Computed values

According to PBEsol on r2SCAN geometries, solute Mg atoms in NbAl3 in #139 (rich limits set by the pure elements or spontaneous vacancies, ignoring other compounds) (remark: the same calculation in r2SCAN missed its lab check) has an equilibrium activation energy of diffusion by Al vacancies, from its most stable site (Nb-rich) of 2.74 eV and an equilibrium activation energy of diffusion by Al vacancies, from its most stable site (Al-rich) of 3.31 eV.